crystal; symmetry; case; theory; remark; IP [eV]
Bi2Sb2Se3Te3; -; ultrathin sheet; HSEsol; doubtful; 6.03
In4GaAs5 (100) surface; Imm2; film thickness 4.3 Å; DFT-PBE; -; 5.13